First-principles data

Task: estimate the GGA-PBEsol result for tetragonal MgLaYO$_{4}$ [I4mm] (pressurized to 4 GPa) (remark: doubtful).
Answer: hole mass (harmonic mean over directions) 1.661 m_e